DFT results

Zinc substituting for magnesium in Cu5Mg (P6/mmm) (1 in 6) was studied in HSE06 hybrid DFT, where its substitution energy E_sub equals 0.77 eV. Within DFT-LDA, antimony substituting for platinum (next to 3 Pt and 3 Te) in Pt2Te3 (R-3m) (1 in 16) (remark: doubtful: it includes the strain energy of another functional's geometry) is found to have a substitution energy E_sub of 1.16 eV. Cadmium substituting for indium in In2AgNaTe4 (I-42m) (1 in 8) was studied in PET-MAD-S 1.6+D3(BJ) (machine-learned potential), where its substitution energy E_sub equals 0.47 eV. Arsenic substituting for silicon in CrB-type yttrium monosilicide (Cmcm) (1 in 16) was studied in SevenNet-l3i5 (machine-learned potential), where its substitution energy E_sub equals -0.66 eV.